Q: What does HSE06 on r2SCAN geometries give for Re on Si's site at the 90° Shockley partial in Si (Fd-3m) (Burgers vector 1/6⟨112⟩, line along ⟨110⟩, glide plane (111), core structure: glide set, with the double-period reconstruction, one defect per 15.4 Å of line) (remark: the same calculation in r2SCAN missed its lab check)?
A: The Eb to the dislocation (q = -1, Eb > 0 attractive) is 1.09 eV and the Eb to the dislocation (q = 0, Eb > 0 attractive) is 0.94 eV.